crystal; space group; system; functional; remark; result
Ag₂CuIn₄; C2/m, monoclinic; -; DFT-r2SCAN; -; D(E) averaged from about 0.2 eV below to about 0.2 eV above EF 0.360 states/eV per atom
ordered MgPbSe₁.₅Te₀.₅; P1, triclinic; -; DFT-PBEsol; doubtful: it relaxed to a cell whose proportions differ from the given one's by over 8%; cell volume per atom 25.9 Å^3/atom
Sr₂CN₂F₂(11-20); P-3m1, trigonal; 10.0-Å-thick slab; DFT-HSE06; -; valence band maximum below the vacuum level 4.63 eV
ordered In₀.₈₇₅Ga₀.₁₂₅Se₀.₆₂₅S₀.₃₇₅; P3m1, trigonal; -; r2SCAN+D3(BJ); -; ΔEf -0.68 eV/atom
MgTiIrRh; F-43m, cubic; -; DFT-HSE06; -; D(E) averaged from about 0.4 eV below to about 0.4 eV above EF 0.112 states/eV per atom
Pt5Ni; P-62m; -; HISS; -; theoretical band-gap energy 0.00 eV
Ti2Mo2N3; I4/mmm; (100) surface, 4.2 Å film; vdW-DF3-opt1; -; D(E) averaged from about 0.2 eV below to about 0.2 eV above EF 0.755 states/eV per atom
Ti2PtNi2; -; (100) film, about 10 Å thick (on the ordered crystal's own axes); DFT-HSE06; -; D(E) averaged from about 0.2 eV below to about 0.2 eV above EF 0.369 states/eV per atom
Mg6YAg4; P-6m2; Mn substituting for Mg (13-fold site), 1 in 18; DFT-r2SCAN; -; "cell length a 8.545 Å; lattice constant c 3.677 Å; avg. dopant–NN distance (13 neighbors) 3.137 Å; volumetric strain based on volume per atom -0.648 %"
TiMnRuAl(110); F-43m, cubic; 4.2-Å-thick slab; PBEsol+SOC; doubtful; magnetic moment per atom 0.65 μB/atom
Rb₂BaCd₂Se₂S₂; Cm, monoclinic; -; DFT-HSE06; -; theoretical band-gap energy 2.41 eV
Al₂VO₅(001); Cmcm, orthorhombic; 14.3-Å-thick slab; MACE-MPA-0 (machine-learned potential); -; surface energy 0.99 J/m^2
ordered Hf₀.₅Zr₀.₅TaSi(100); I4mm, tetragonal; 9.5-Å-thick slab; rev-vdW-DF2; -; E_vac − EF 4.31 eV
pyrite-type tin dioxide; -; Mg substitutional on Sn (MgSn), 1 in every 16 substituted; DFT-HSE06; doubtful: it includes the strain energy of another functional's geometry; ΔE_sub 2.96 eV
LuRhSn(10-10); P-62m, hexagonal; 6.5-Å-thick slab; DFT-HSE06; doubtful: it includes the strain energy of another functional's geometry; surface energy 1.50 J/m^2
Mg₂CuGaSe₄; I-42m, tetragonal; I substitutional on Se (ISe), 1 in every 20 substituted; DFT-r2SCAN; -; "total magnetization of the cell 0.926 Bohr magnetons; highest spin magnetic moment among all atomic sites 0.238 Bohr magnetons"
V₅RhPt₄(110); P4/mmm, tetragonal; 5.7-Å-thick slab; PET-OMat-S (machine-learned potential); -; surface energy 2.55 J/m^2
ThFe2Ge2; I4/mmm; (101) surface, 3.8 Å film; DFT-PBEsol; -; E_vac − EF 4.61 eV
BaZnSe₂; P4₂/m, tetragonal; -; DFT-PBEsol; without LO-TO splitting; top zone-centre optical mode 243 cm^-1
HfVO4; Pmmm; (001) surface, 10.0 Å film; DFT-PBEsol; -; "D(E) averaged from about 0.2 eV below to about 0.2 eV above EF 0.323 states/eV per atom; spin polarization around the Fermi energy 100 %; highest spin magnetic moment among all atomic sites 1.062 Bohr magnetons"
WP2; Cmc21; Zr substituting for W, 1 in 12; DFT-PBEsol; -; D(E) averaged from about 0.4 eV below to about 0.4 eV above EF 0.208 states/eV per atom
AgAlO2; P63/mmc; Se substituting for Ag, 1 in 8; DFT-PBEsol; doubtful; "total magnetization of the cell 0.101 Bohr magnetons; highest spin magnetic moment among all atomic sites 0.021 Bohr magnetons"
Sc₄Ir₂Rh(0001); R-3m, rhombohedral; 7.3-Å-thick slab; DFT-PBEsol; -; E_vac − EF 2.81 eV
InAlBSb₃; Imm2, orthorhombic; -; PET-OMAD-S (machine-learned potential); -; cell volume per atom 26.6 Å^3/atom